According to HISS, an O vacancy near the interface of monoclinic ZrO₂ with its (001) face on amorphous SiO₂ (0.6 Å deep in the a-SiO₂ layer measured from interface 1, bonded to 1 Si and 1 Zr) (remark: one site in one model; a metastable level in HSE06; the same calculation in HSE06 missed its lab check) has a trap level E_t(+2/+1) above E_V of monoclinic ZrO₂ of 5.13 eV and a trap level E_t(+1/0) above E_V of monoclinic ZrO₂ of 4.63 eV.